Relaxed structures from a DFT study of an O vacancy near the interface of amorphous ZrO2 on amorphous Al2O3

They can include metastable forms and reference structures, such as a clean host or a free molecule. Learned potentials proposed many of the starting structures, and made any amorphous part.

A periodic cell (Al52O157Zr40), relaxed in r2SCAN:
249
Lattice="11 0 0 0 11 0 0 0 23.5601" pbc="T T T"
Al 3.285 7.129 0.039
O 0.715 4.508 0.123
Zr 0.036 6.557 0.143
Zr 4.626 2.289 0.408
Zr 1.128 9.465 0.367
O 2.324 0.155 0.537
O 9.622 3.097 0.503
O 3.729 5.407 0.517
O 7.101 7.235 0.53
Zr 8.13 1.811 0.791
Zr 4.498 9.982 0.961
O 10.12 8.272 1.073
Zr 8.067 8.888 1.091
O 1.694 7.549 1.21
O 4.404 7.769 1.354
O 8.592 10.951 1.432
O 0.866 1.931 1.644
O 7.472 4.962 1.579
O 6.315 9.8 1.732
Zr 5.373 5.804 1.845
O 4.341 1.123 1.975
O 5.026 3.705 1.972
O 10.263 5.851 2.112
Zr 0.027 3.794 2.154
O 0.821 9.777 2.39
O 6.976 1.672 2.558
O 3.379 9.893 2.618
Zr 2.106 0.589 2.745
O 1.645 4.281 3.071
Zr 10.717 7.975 3.072
O 8.511 8.963 3.145
Zr 3.035 7.947 3.171
O 3.988 6.155 3.346
Zr 8.293 5.332 3.389
O 6.689 6.694 3.367
Zr 7.411 10.824 3.36
Zr 5.18 2.435 3.571
O 9.515 3.57 3.572
O 1.373 6.981 3.806
O 3.346 1.535 4.144
O 6.98 3.949 4.257
O 9.001 0.653 4.358
O 0.961 0.776 4.421
O 9.412 6.931 4.393
O 6.171 9.662 4.513
Zr 2.627 5.092 4.596
O 4.393 3.955 4.659
Zr 7.468 7.967 4.897
O 0.035 8.908 4.937
O 3.53 8.52 5.011
O 6.46 1.487 5.103
Zr 8.41 2.515 5.061
Zr 10.482 10.75 5.532
O 1.839 3.455 5.65
O 7.476 6.022 5.795
O 8.69 9.379 5.814
Zr 2.321 1.456 5.951
Zr 5.767 4.803 5.995
O 1.492 5.974 6.169
Zr 10.769 7.183 6.183
Zr 4.775 9.518 6.173
O 10.118 2.097 6.287
O 10.086 5.18 6.319
O 4.077 5.945 6.41
O 4.131 0.538 6.474
O 6.469 8.364 6.687
O 1.323 10.846 6.692
O 7.637 3.394 6.769
Zr 5.911 1.48 7.229
O 4.845 3.267 7.153
Zr 0.659 4.127 7.166
O 7.892 0.81 7.479
O 1.048 8.124 7.511
Zr 8.417 5.241 7.619
Zr 7.834 9.696 7.628
O 10.015 10.525 7.608
Zr 2.816 6.898 7.726
O 9.354 7.291 7.762
O 3.723 8.748 7.808
O 1.528 2.312 7.917
O 5.87 10.477 7.924
O 6.362 5.261 8.029
Zr 9.596 1.642 8.242
O 9.973 3.758 8.467
O 1.415 5.435 8.547
Zr 0.841 9.948 8.47
Zr 5.005 4.146 9.045
O 5.841 2.181 9.197
O 3.984 5.986 9.388
O 8.464 9.344 9.528
O 2.408 10.78 9.488
O 0.009 0.796 9.593
O 8.58 5.61 9.641
Zr 4.364 9.741 9.593
O 3.135 3.608 9.751
Zr 2.026 1.854 9.875
Zr 9.531 7.476 9.961
O 8.836 2.168 10.078
O 0.103 8.842 10.095
O 5.96 8.431 10.21
O 2.198 7.425 10.263
Zr 2.041 5.354 10.49
Zr 9.545 4.017 10.638
O 0.79 3.647 10.68
O 5.77 10.884 10.798
O 5.644 3.983 11.033
Zr 4.429 7.3 10.996
O 10.709 6.06 11.115
Zr 5.592 1.805 11.18
Zr 7.292 9.601 11.219
O 3.631 1.579 11.365
Zr 10.133 0.78 11.51
O 3.558 9.172 11.527
O 8.536 7.862 11.644
Zr 1.522 8.848 11.714
O 1.223 1.391 11.84
O 8.18 0.379 11.978
O 8.238 4.445 12.173
O 3.149 5.922 12.183
O 6.203 6.549 12.206
O 10.11 2.68 12.261
Al 6.509 4.827 12.274
Al 0.818 3.137 12.425
O 10.917 10.077 12.376
Al 2.729 1.193 12.899
Al 10.743 6.241 12.908
O 6.464 2.133 12.991
Al 7.549 7.33 13.122
O 1.089 7.425 13.121
O 6.989 9.089 13.195
O 0.612 4.732 13.255
O 2.211 2.879 13.549
O 2.087 10.474 13.466
Al 8.102 1.365 13.559
O 9.091 6.296 13.713
O 4.267 0.631 13.758
Al 2.783 6.556 13.826
O 9.802 0.745 13.902
O 6.599 4.609 14.053
Al 0.309 10.687 14.113
Al 8.379 4.553 14.159
O 3.54 8.178 14.163
Al 5.61 1.521 14.431
Al 3.588 10.008 14.422
O 8.645 2.833 14.504
O 4.382 5.856 14.656
O 7.02 0.465 14.754
Al 1.517 4.06 14.861
O 6.768 7.303 14.924
Al 6.861 9.691 14.854
O 0.839 1.201 15.126
Al 10.21 2.118 15.143
Al 4.916 7.529 15.184
Al 5.392 4.604 15.316
O 1.955 5.796 15.255
O 5.184 9.491 15.441
O 10.801 9.639 15.434
O 10.835 3.808 15.54
O 5.2 2.802 15.59
O 8.219 9.165 15.852
O 3.106 10.833 15.939
O 8.415 5.201 15.983
Al 8.193 7.295 16.091
Al 2.193 1.338 16.236
O 2.404 3.186 16.178
O 9.97 7.064 16.39
O 9.627 1.205 16.537
Al 10.232 5.178 16.621
Al 9.31 10.404 16.567
Al 0.04 8.438 16.701
O 4.314 7.342 16.849
Al 2.257 6.238 16.991
O 5.838 4.879 17.07
Al 4.351 10.306 17.176
O 1.621 7.909 17.328
Al 5.493 2.405 17.357
O 5.297 0.731 17.497
Al 7.628 4.657 17.518
O 0.71 5.494 17.541
O 7.235 2.846 17.56
O 7.348 7.149 17.681
Al 8.492 1.645 17.772
O 10.324 9.665 17.841
O 8.008 10.965 17.825
O 2.472 1.541 17.944
Al 2.517 3.382 17.971
Al 5.606 7.615 17.995
O 9.568 4.368 18.121
O 3.178 5.173 18.087
O 5.528 9.336 18.198
O 2.962 10.068 18.37
O 4.385 3.159 18.604
Al 4.889 4.979 18.642
Al 2.131 8.649 18.859
Al 6.871 10.228 18.903
O 1.142 3.532 19.137
Al 0.134 5.039 19.216
O 9.127 2.049 19.336
O 7.598 5.114 19.261
Al 2.67 0.494 19.44
O 5.307 6.582 19.363
Al 10.681 10.36 19.43
Al 7.993 6.956 19.461
O 0.84 0.618 19.736
O 9.723 6.86 19.655
O 7.633 8.836 19.713
Al 8.799 3.834 19.779
O 0.691 8.98 19.843
O 1.115 6.239 20.145
O 3.057 7.909 20.133
O 6.685 0.418 20.277
Al 0.972 2.289 20.383
O 2.724 1.982 20.48
O 5.332 4.433 20.452
Al 3.953 3.202 20.565
Al 0 7.547 20.593
O 9.433 10.767 20.578
Al 8.248 1.269 20.72
O 10.239 4.248 20.737
O 3.752 10.624 20.732
Al 2.687 6.303 20.969
O 7.821 3.037 21.056
Al 5.705 6.08 21.176
O 7.259 6.949 21.194
O 2.963 4.522 21.313
Al 5.26 0.298 21.435
Al 7.231 8.688 21.426
Al 3.958 8.871 21.357
O 5.05 2.225 21.575
O 5.646 9.364 21.735
Al 6.356 3.471 21.826
O 4.31 6.953 21.919
O 0.415 2.4 22.084
O 0.037 8.07 22.295
Al 9.506 10.611 22.328
O 8.441 0.996 22.487
Al 10.331 3.854 22.54
O 6.351 5.074 22.604
O 1.935 6.347 22.618
O 8.386 9.278 22.621
O 9.402 5.503 22.935
O 3.097 8.929 23.002
Al 2.472 4.549 23.085
O 0.037 10.951 23.08
O 5.114 0.391 23.211
O 2.74 2.78 23.409
Al 1.258 1.53 23.469
O 6.576 2.717 23.482
Al 7.738 5.699 23.506

A periodic cell (Al52O157Zr40), relaxed in r2SCAN:
249
Lattice="11 0 0 0 11 0 0 0 23.5601" pbc="T T T"
O 0.697 4.504 0.135
Al 3.272 7.129 0.077
Zr 0.013 6.555 0.157
Zr 4.62 2.256 0.417
Zr 1.106 9.462 0.381
O 9.602 3.088 0.516
O 3.717 5.404 0.546
O 7.069 7.238 0.517
O 2.306 0.144 0.566
Zr 8.121 1.779 0.809
Zr 4.478 9.976 1.03
O 10.091 8.283 1.054
Zr 8.028 8.904 1.076
O 1.657 7.545 1.266
O 4.373 7.767 1.406
O 8.592 10.924 1.409
O 7.438 4.973 1.593
O 0.851 1.935 1.658
O 6.302 9.81 1.768
Zr 5.355 5.787 1.866
O 4.32 1.079 1.986
O 5.002 3.668 1.99
O 10.22 5.857 2.115
Zr 0.005 3.795 2.156
O 0.772 9.802 2.394
O 6.949 1.607 2.56
O 3.34 9.866 2.702
Zr 2.095 0.593 2.764
O 1.625 4.303 3.069
Zr 10.658 8.033 3.056
O 8.498 8.936 3.124
Zr 2.987 7.927 3.25
Zr 8.291 5.337 3.401
O 3.951 6.141 3.371
O 6.654 6.699 3.372
Zr 7.416 10.788 3.455
Zr 5.194 2.38 3.58
O 9.499 3.594 3.574
O 1.276 7.04 3.903
O 9.084 0.726 4.188
O 3.346 1.537 4.151
O 6.948 3.907 4.215
O 0.983 0.775 4.446
O 9.403 6.952 4.397
O 6.063 9.566 4.472
Zr 2.66 5.005 4.601
O 4.406 3.907 4.682
Zr 7.466 7.949 4.877
Zr 8.375 2.492 5.021
O 10.932 8.954 4.955
O 6.514 1.398 5.102
O 3.454 8.409 5.154
Zr 10.433 10.828 5.509
O 1.827 3.41 5.652
O 7.532 5.973 5.694
O 8.501 9.656 5.655
Zr 2.352 1.421 5.982
Zr 5.83 4.75 5.969
Zr 10.9 7.16 6.082
O 1.598 5.931 6.168
Zr 4.787 9.47 6.167
O 10.057 1.968 6.273
O 10.197 5.177 6.299
O 4.144 0.439 6.423
O 4.16 5.906 6.438
O 7.711 3.45 6.712
O 6.519 8.324 6.674
O 1.311 10.852 6.724
O 4.878 3.265 7.181
Zr 0.748 4.136 7.219
Zr 5.839 1.458 7.446
Zr 8.496 5.251 7.539
O 1.118 8.106 7.459
O 7.849 0.804 7.646
O 9.388 7.343 7.649
Zr 7.855 9.691 7.588
O 9.977 10.459 7.579
Zr 2.894 6.915 7.666
O 1.578 2.313 7.92
O 6.436 5.325 7.957
O 3.803 8.728 7.957
O 5.869 10.385 7.957
Zr 9.608 1.615 8.257
O 10.023 3.744 8.437
Zr 0.808 9.907 8.443
O 1.534 5.474 8.555
Zr 5.097 4.262 9.014
O 6.233 2.468 9.204
O 4.092 6.1 9.423
O 8.437 9.297 9.509
Zr 4.384 10.078 9.53
O 0.031 0.732 9.553
O 8.623 5.615 9.567
O 2.358 10.661 9.587
O 3.237 3.66 9.741
Zr 2.181 1.813 9.839
Zr 9.518 7.47 9.92
O 8.958 2.17 10.122
O 0.125 8.762 10.062
O 5.822 8.513 10.199
O 2.289 7.417 10.351
Zr 2.146 5.334 10.496
Zr 9.596 4.06 10.626
O 0.857 3.694 10.664
O 5.845 10.956 10.783
Zr 5.551 1.909 11.034
O 5.582 4.082 11.048
O 10.682 6.069 11.104
Zr 4.458 7.335 11.084
Zr 7.318 9.623 11.209
O 3.63 9.194 11.437
Zr 10.178 0.85 11.484
O 3.635 1.629 11.459
O 8.492 7.843 11.608
Zr 1.543 8.908 11.674
O 1.249 1.414 11.822
O 8.233 0.342 11.949
O 8.232 4.479 12.13
O 3.264 5.91 12.21
O 6.167 6.585 12.213
O 10.161 2.751 12.275
Al 6.506 4.848 12.271
O 10.925 10.086 12.328
Al 0.871 3.174 12.399
Al 2.717 1.213 12.942
O 6.439 2.103 12.897
Al 10.771 6.267 12.885
Al 7.56 7.347 13.122
O 1.13 7.449 13.068
O 0.683 4.783 13.232
O 6.995 9.1 13.182
O 2.093 10.446 13.428
Al 8.086 1.36 13.506
O 2.214 2.897 13.568
O 9.11 6.308 13.694
O 4.223 0.637 13.83
Al 2.791 6.555 13.827
O 9.807 0.76 13.861
O 6.61 4.627 14.035
Al 8.393 4.562 14.137
O 3.572 8.179 14.117
Al 0.299 10.678 14.079
Al 5.604 1.544 14.373
Al 3.578 10.006 14.437
O 8.627 2.832 14.457
O 7.012 0.482 14.713
O 4.388 5.866 14.672
Al 6.854 9.714 14.841
Al 1.52 4.069 14.863
O 6.777 7.305 14.909
O 0.842 1.189 15.094
Al 10.202 2.121 15.098
Al 4.925 7.539 15.185
Al 5.405 4.614 15.307
O 1.957 5.811 15.261
O 5.183 9.491 15.435
O 10.792 9.634 15.408
O 10.819 3.822 15.499
O 5.211 2.82 15.552
O 8.209 9.178 15.84
O 8.413 5.202 15.969
O 3.044 10.769 15.962
Al 8.188 7.308 16.092
Al 2.174 1.313 16.24
O 2.38 3.172 16.185
O 9.964 7.074 16.389
O 9.614 1.214 16.504
Al 10.222 5.178 16.612
Al 9.307 10.413 16.552
Al 0.04 8.447 16.693
O 4.314 7.367 16.848
Al 2.242 6.236 17
O 5.837 4.883 17.063
Al 4.334 10.295 17.182
Al 5.481 2.407 17.323
O 1.613 7.909 17.337
O 5.263 0.737 17.439
O 7.225 2.84 17.536
Al 7.625 4.647 17.505
O 0.695 5.492 17.541
O 7.341 7.154 17.678
Al 8.487 1.648 17.754
O 10.331 9.686 17.824
O 8.004 10.968 17.817
O 2.453 1.525 17.948
Al 2.511 3.369 17.975
Al 5.6 7.622 18.003
O 9.555 4.356 18.106
O 3.171 5.169 18.084
O 5.532 9.346 18.205
O 2.964 10.058 18.4
O 4.38 3.154 18.589
Al 4.883 4.972 18.637
Al 2.12 8.643 18.875
Al 6.887 10.216 18.91
O 1.132 3.532 19.14
Al 0.119 5.039 19.22
O 7.586 5.104 19.248
O 9.108 2.045 19.326
O 5.293 6.579 19.363
Al 10.671 10.362 19.429
Al 2.659 0.489 19.456
Al 7.989 6.939 19.456
O 9.723 6.828 19.65
O 7.651 8.823 19.709
O 0.83 0.616 19.753
Al 8.784 3.826 19.774
O 0.665 8.97 19.839
O 1.109 6.226 20.163
O 3.035 7.907 20.16
O 6.673 0.411 20.276
Al 0.962 2.293 20.392
O 2.716 1.988 20.478
O 5.317 4.425 20.452
Al 3.946 3.202 20.579
Al 10.989 7.535 20.597
O 9.421 10.768 20.576
Al 8.235 1.266 20.716
O 10.223 4.233 20.739
O 3.725 10.622 20.764
Al 2.675 6.3 21
O 7.803 3.031 21.051
Al 5.69 6.072 21.181
O 7.248 6.934 21.184
O 2.955 4.518 21.341
Al 5.25 0.277 21.447
Al 7.224 8.672 21.418
Al 3.941 8.866 21.383
O 5.037 2.214 21.593
O 5.64 9.351 21.707
Al 6.348 3.456 21.842
O 4.299 6.945 21.939
O 0.41 2.401 22.097
O 0.029 8.056 22.297
Al 9.494 10.61 22.329
O 8.431 0.996 22.486
Al 10.312 3.846 22.549
O 6.339 5.062 22.606
O 8.374 9.274 22.607
O 1.926 6.348 22.652
O 9.382 5.495 22.944
O 3.087 8.919 23.037
Al 2.461 4.542 23.111
O 0.033 10.948 23.074
O 5.094 0.352 23.227
O 2.734 2.771 23.43
Al 1.246 1.525 23.485
O 6.566 2.699 23.497
Al 7.716 5.698 23.517

A periodic cell (Al52O157Zr40, charge +2), relaxed in r2SCAN:
249
Lattice="11 0 0 0 11 0 0 0 23.5601" pbc="T T T"
O 0.746 4.48 0.103
Zr 0.053 6.526 0.1
Al 3.307 7.104 0.051
Zr 1.162 9.446 0.332
Zr 4.653 2.263 0.393
O 2.375 0.13 0.513
O 9.664 3.073 0.493
O 3.738 5.387 0.539
O 7.111 7.277 0.453
Zr 8.168 1.806 0.777
Zr 4.54 9.964 0.963
O 10.118 8.201 1.092
Zr 8.105 8.873 1.144
O 1.662 7.545 1.219
O 4.438 7.731 1.369
O 7.52 4.996 1.475
O 8.614 10.946 1.454
O 0.908 1.888 1.609
Zr 5.433 5.758 1.805
O 6.332 9.788 1.78
O 4.379 1.101 1.971
O 5.077 3.682 1.959
Zr 0.091 3.74 2.139
O 10.358 5.786 2.084
O 0.828 9.807 2.338
O 7.061 1.712 2.586
O 3.413 9.855 2.631
Zr 2.135 0.544 2.695
Zr 10.916 7.87 3.007
O 1.682 4.155 3.163
Zr 3.231 7.901 3.227
O 8.535 9.024 3.21
Zr 8.384 5.327 3.256
O 6.819 6.719 3.306
O 4.154 6.095 3.405
Zr 7.468 10.852 3.365
O 9.55 3.532 3.519
Zr 5.229 2.418 3.558
O 1.591 6.893 3.722
O 3.405 1.447 4.143
O 7.052 4.021 4.241
O 9.493 6.898 4.298
O 0.989 0.813 4.395
O 9.012 0.592 4.538
Zr 2.661 5.08 4.616
O 6.269 9.707 4.59
O 4.43 3.889 4.677
O 0.226 8.844 4.827
Zr 7.52 7.963 4.866
O 6.479 1.529 5.118
Zr 8.436 2.558 5.075
O 3.67 8.465 5.104
Zr 10.64 10.641 5.438
O 1.947 3.455 5.814
Zr 2.419 1.461 5.887
O 7.41 6.129 5.883
Zr 5.803 4.78 5.977
O 8.994 9.025 5.952
O 1.386 6.008 6.106
Zr 10.586 7.281 6.214
Zr 4.865 9.538 6.239
O 10.116 2.416 6.295
O 9.968 5.286 6.346
O 4.006 5.881 6.418
O 4.203 0.55 6.548
O 7.504 3.446 6.747
O 6.579 8.498 6.735
O 1.418 10.857 6.652
Zr 0.528 4.176 7.094
O 4.827 3.261 7.176
Zr 6.012 1.573 7.261
O 8.008 0.878 7.476
O 1.02 8.179 7.472
O 10.121 10.59 7.533
Zr 2.733 6.886 7.62
Zr 7.978 9.775 7.623
Zr 8.337 5.303 7.706
O 9.332 7.287 7.909
O 3.791 8.716 7.958
O 5.922 10.544 8.035
O 1.083 2.334 8.069
O 6.296 5.279 8.064
Zr 9.814 1.71 8.244
O 9.851 3.892 8.506
O 1.418 5.461 8.519
Zr 0.902 9.993 8.459
Zr 4.96 4.141 9.043
O 5.814 2.207 9.261
O 2.565 10.973 9.302
O 3.969 6.031 9.451
O 8.416 9.398 9.543
Zr 4.436 9.99 9.519
O 0.035 0.65 9.678
O 3.06 3.604 9.684
O 8.472 5.669 9.735
Zr 1.931 1.908 9.92
Zr 9.509 7.496 10
O 8.976 2.138 10.075
O 0.143 8.843 10.064
O 5.737 8.495 10.191
O 2.176 7.38 10.378
Zr 2.004 5.351 10.466
O 0.743 3.68 10.702
Zr 9.505 4.07 10.656
O 5.727 10.963 10.772
O 5.538 4 11.084
O 10.66 6.081 11.13
Zr 4.352 7.262 11.075
Zr 7.239 9.654 11.233
Zr 5.544 1.89 11.323
O 3.508 9.184 11.278
O 3.588 1.601 11.394
Zr 10.05 0.846 11.547
O 8.428 7.904 11.636
Zr 1.442 8.875 11.752
O 1.169 1.429 11.862
O 8.068 0.421 11.976
O 8.152 4.424 12.155
O 3.191 5.883 12.212
O 6.097 6.588 12.177
O 10.07 2.748 12.305
Al 6.446 4.861 12.279
O 10.828 10.067 12.359
Al 0.776 3.182 12.454
Al 2.681 1.234 12.937
Al 10.71 6.256 12.932
O 6.326 2.086 13.147
Al 7.486 7.349 13.123
O 1.06 7.432 13.126
O 6.9 9.109 13.166
O 0.604 4.776 13.264
O 2.041 10.433 13.357
O 2.183 2.92 13.545
Al 7.984 1.368 13.616
O 9.04 6.304 13.677
Al 2.766 6.533 13.844
O 4.151 0.646 13.866
O 9.74 0.761 13.862
O 6.585 4.723 14.038
O 3.529 8.182 14.049
Al 0.245 10.682 14.084
Al 8.345 4.56 14.155
Al 3.494 9.99 14.398
O 8.58 2.84 14.521
Al 5.498 1.4 14.749
O 4.355 5.926 14.687
O 7.021 0.405 14.792
Al 1.499 4.043 14.882
O 6.746 7.36 14.913
Al 6.839 9.645 14.861
O 0.815 1.19 15.054
Al 10.167 2.122 15.111
Al 4.881 7.584 15.189
Al 5.399 4.699 15.315
O 1.939 5.778 15.27
O 5.126 9.488 15.392
O 10.774 9.636 15.41
O 5.156 2.973 15.537
O 10.799 3.807 15.511
O 8.215 9.148 15.844
O 2.9 10.649 15.934
O 8.389 5.223 15.975
Al 8.191 7.291 16.099
Al 2.143 1.258 16.23
O 2.343 3.121 16.182
O 9.977 7.055 16.361
O 9.611 1.196 16.512
Al 10.206 5.167 16.612
Al 9.29 10.398 16.551
O 5.162 0.835 16.743
Al 0.037 8.438 16.684
O 4.356 7.45 16.877
Al 2.195 6.203 17.01
O 5.859 4.926 17.078
Al 4.332 10.276 17.057
Al 5.447 2.472 17.248
O 1.619 7.894 17.317
O 7.193 2.815 17.54
Al 7.631 4.626 17.515
O 0.671 5.473 17.552
O 7.372 7.199 17.701
Al 8.481 1.642 17.755
O 10.312 9.661 17.823
O 7.991 10.962 17.827
O 2.502 1.477 17.93
Al 2.53 3.327 17.956
Al 5.645 7.705 18.023
O 9.528 4.316 18.081
O 3.187 5.156 18.056
O 5.603 9.473 18.153
O 3.049 10.046 18.381
O 4.393 3.123 18.563
Al 4.899 5.007 18.626
Al 2.173 8.637 18.836
Al 6.992 10.158 18.982
O 1.154 3.506 19.113
Al 0.142 5.016 19.229
O 9.117 2.03 19.322
O 7.604 5.099 19.258
O 5.345 6.62 19.368
Al 10.694 10.342 19.411
Al 2.679 0.457 19.451
Al 8.01 6.91 19.478
O 0.853 0.595 19.731
O 9.745 6.814 19.651
Al 8.803 3.812 19.766
O 7.642 8.754 19.797
O 0.714 8.962 19.803
O 1.133 6.213 20.148
O 3.07 7.893 20.133
O 6.695 0.408 20.265
Al 0.986 2.271 20.365
O 5.328 4.426 20.404
O 2.742 1.966 20.457
Al 3.965 3.19 20.552
Al 0.024 7.536 20.569
O 9.429 10.732 20.552
Al 8.263 1.26 20.718
O 10.254 4.21 20.712
O 3.76 10.603 20.759
Al 2.699 6.29 20.973
O 7.834 3.029 21.056
Al 5.699 6.056 21.163
O 2.982 4.508 21.311
O 7.305 6.863 21.268
Al 5.281 0.269 21.437
Al 3.975 8.844 21.366
Al 7.247 8.609 21.528
O 5.061 2.212 21.567
O 5.666 9.332 21.744
Al 6.366 3.445 21.824
O 4.322 6.934 21.922
O 0.441 2.38 22.064
O 0.057 8.066 22.274
Al 9.534 10.586 22.307
O 8.48 0.98 22.477
Al 10.355 3.826 22.524
O 6.296 5.04 22.605
O 1.96 6.337 22.625
O 8.417 9.271 22.663
O 9.425 5.481 22.893
O 3.128 8.896 23.02
O 0.075 10.933 23.045
Al 2.498 4.526 23.079
O 5.162 0.369 23.213
Al 1.293 1.5 23.432
O 2.771 2.756 23.394
Al 7.735 5.757 23.366
O 6.602 2.687 23.474

A periodic cell (Al52O157Zr40, charge +1, net moment 1 μB), relaxed in r2SCAN:
249
Lattice="11 0 0 0 11 0 0 0 23.5601" pbc="T T T"
O 0.685 4.509 0.111
Zr 0.004 6.553 0.144
Al 3.25 7.137 0.052
Zr 4.608 2.306 0.41
Zr 1.09 9.455 0.363
O 9.599 3.096 0.498
O 3.7 5.421 0.53
O 2.3 0.142 0.553
O 7.042 7.236 0.574
Zr 8.102 1.811 0.809
Zr 4.438 9.998 0.972
O 10.065 8.272 1.079
Zr 8.019 8.906 1.098
O 1.651 7.538 1.232
O 4.348 7.798 1.375
O 8.537 10.948 1.448
O 0.835 1.927 1.637
O 7.444 4.976 1.597
O 6.255 9.809 1.755
Zr 5.333 5.842 1.856
O 4.3 1.155 1.984
O 5.002 3.74 1.98
Zr 10.983 3.785 2.125
O 10.233 5.847 2.113
O 0.816 9.74 2.401
O 6.93 1.69 2.574
Zr 2.076 0.599 2.747
O 3.371 9.918 2.676
O 1.627 4.291 3.005
Zr 10.659 7.969 3.066
Zr 2.955 7.988 3.21
O 8.426 8.952 3.166
Zr 8.262 5.317 3.398
O 3.916 6.212 3.356
O 6.616 6.651 3.436
Zr 7.292 10.819 3.377
Zr 5.13 2.485 3.573
O 9.477 3.547 3.553
O 1.301 6.962 3.856
O 3.296 1.587 4.145
O 6.966 3.953 4.324
O 8.916 0.616 4.365
O 0.905 0.754 4.396
O 9.367 6.912 4.393
Zr 2.548 5.093 4.538
O 6.106 9.667 4.597
O 4.347 4.028 4.654
Zr 7.409 7.966 4.912
O 10.982 8.897 4.931
Zr 8.379 2.497 5.038
O 6.404 1.5 5.088
O 3.408 8.517 5.111
Zr 10.408 10.737 5.53
O 1.751 3.455 5.583
Zr 2.246 1.456 5.924
O 7.472 6.026 5.858
O 8.651 9.315 5.854
Zr 5.688 4.913 6.013
Zr 10.786 7.13 6.129
O 1.515 5.962 6.219
O 10.123 1.962 6.28
O 10.122 5.095 6.28
Zr 4.647 9.443 6.325
O 4.053 0.504 6.465
O 4.098 6.046 6.492
O 6.39 8.354 6.728
O 1.23 10.843 6.664
O 7.832 3.276 6.85
Zr 5.806 1.47 7.146
O 4.844 3.298 7.1
Zr 0.72 4.132 7.19
O 7.757 0.762 7.458
O 1.036 8.133 7.522
Zr 8.444 5.189 7.595
Zr 7.729 9.691 7.61
O 9.918 10.528 7.646
O 9.479 7.155 7.743
Zr 2.783 6.938 7.8
O 1.7 2.356 7.868
O 6.39 5.165 8.031
O 5.718 10.504 8.034
O 3.739 8.72 8.083
Zr 9.451 1.673 8.167
Zr 0.767 9.96 8.423
O 10.073 3.708 8.509
O 1.539 5.387 8.609
O 5.679 2.104 9.129
Zr 5 4.081 9.057
O 2.406 10.858 9.21
O 8.283 9.007 9.383
O 10.931 0.956 9.549
O 4.09 6.006 9.478
O 8.601 5.585 9.624
Zr 4.378 10.292 9.82
Zr 2.029 1.858 9.851
O 3.185 3.603 9.931
Zr 9.542 7.419 9.901
O 8.437 2.385 9.952
O 0.1 8.903 10.142
O 2.229 7.363 10.312
O 5.74 8.655 10.292
Zr 9.635 4.054 10.63
Zr 2.091 5.296 10.577
O 6.036 0.079 10.727
O 0.818 3.624 10.69
Zr 6.697 1.958 10.925
O 5.884 3.945 10.926
O 3.615 1.077 11.032
Zr 4.467 7.301 11.019
O 10.73 6.013 11.114
Zr 7.44 9.656 11.208
O 3.511 9.184 11.36
Zr 10.182 0.569 11.503
O 8.539 7.828 11.604
O 1.234 1.295 11.792
Zr 1.489 8.806 11.752
O 8.145 0.552 12.002
O 10.074 2.575 12.098
O 8.297 4.457 12.171
O 3.295 5.921 12.212
O 6.186 6.564 12.154
Al 6.561 4.829 12.264
Al 0.795 3.012 12.399
O 10.898 9.961 12.505
Al 2.842 1.091 12.698
Al 10.771 6.178 12.912
O 6.534 2.25 12.953
O 1.14 7.337 13.096
Al 7.584 7.354 13.105
O 0.616 4.638 13.222
O 7.098 9.135 13.171
O 2.27 2.804 13.432
O 2.129 10.417 13.415
Al 8.174 1.438 13.613
O 4.31 0.606 13.672
O 9.134 6.303 13.701
Al 2.873 6.541 13.846
O 9.846 0.751 13.917
O 6.643 4.663 14.04
O 3.621 8.186 14.071
Al 8.418 4.593 14.176
Al 0.361 10.694 14.166
Al 5.62 1.573 14.302
Al 3.649 10.021 14.397
O 8.739 2.885 14.51
O 7.03 0.53 14.718
O 4.436 5.879 14.663
Al 1.572 4.021 14.813
Al 6.91 9.757 14.825
O 6.824 7.315 14.878
O 0.883 1.209 15.131
Al 10.27 2.126 15.186
O 1.992 5.772 15.224
Al 4.981 7.563 15.164
Al 5.433 4.611 15.309
O 5.237 9.498 15.388
O 5.237 2.808 15.537
O 10.847 9.656 15.48
O 10.907 3.808 15.559
O 8.242 9.2 15.841
O 3.157 10.836 15.907
O 8.449 5.211 15.979
O 2.478 3.181 16.132
Al 8.216 7.331 16.091
Al 2.258 1.346 16.209
O 9.988 7.078 16.385
O 9.655 1.213 16.557
Al 10.261 5.184 16.619
Al 9.334 10.413 16.597
Al 0.056 8.441 16.735
O 4.343 7.38 16.814
Al 2.272 6.239 16.973
O 5.867 4.89 17.054
Al 4.361 10.323 17.186
Al 5.516 2.41 17.318
O 1.646 7.911 17.328
O 5.315 0.74 17.508
O 7.257 2.857 17.53
Al 7.654 4.666 17.511
O 0.732 5.511 17.535
O 7.357 7.172 17.667
Al 8.504 1.657 17.781
O 8.019 10.979 17.832
O 2.493 1.549 17.921
Al 2.55 3.387 17.945
O 10.321 9.654 17.873
Al 5.614 7.632 17.988
O 9.589 4.382 18.12
O 3.205 5.179 18.054
O 5.532 9.351 18.189
O 2.962 10.081 18.358
O 4.41 3.168 18.578
Al 4.913 4.982 18.629
Al 2.142 8.658 18.864
Al 6.863 10.255 18.902
O 1.168 3.54 19.116
Al 0.159 5.04 19.208
O 9.116 2.071 19.348
O 7.607 5.126 19.251
O 5.315 6.591 19.35
Al 2.671 0.508 19.43
Al 7.986 6.976 19.464
Al 10.686 10.369 19.452
O 0.842 0.638 19.721
O 9.713 6.896 19.664
O 7.612 8.853 19.714
Al 8.806 3.856 19.786
O 0.709 8.995 19.861
O 1.116 6.254 20.14
O 3.068 7.913 20.13
O 6.679 0.436 20.287
Al 0.978 2.306 20.374
O 5.334 4.443 20.444
O 2.731 1.996 20.466
Al 3.958 3.216 20.561
Al 0 7.561 20.598
O 9.433 10.784 20.592
Al 8.242 1.287 20.734
O 10.258 4.263 20.73
O 3.741 10.633 20.732
Al 2.682 6.314 20.977
O 7.841 3.067 21.086
Al 5.69 6.092 21.178
O 7.243 6.961 21.2
O 2.963 4.531 21.318
Al 5.248 0.309 21.443
Al 7.21 8.702 21.424
Al 3.944 8.881 21.365
O 5.048 2.24 21.582
O 5.629 9.379 21.748
Al 6.356 3.483 21.835
O 4.295 6.962 21.93
O 0.402 2.397 22.075
O 0.025 8.081 22.308
Al 9.479 10.615 22.34
O 8.411 0.997 22.503
Al 10.308 3.851 22.529
O 6.326 5.086 22.61
O 1.911 6.352 22.621
O 8.36 9.28 22.63
O 9.367 5.506 22.939
O 3.059 8.932 23.006
Al 2.451 4.555 23.086
O 0.009 10.958 23.099
O 5.077 0.402 23.223
O 2.719 2.782 23.41
Al 1.238 1.526 23.465
O 6.561 2.731 23.497
Al 7.705 5.713 23.52
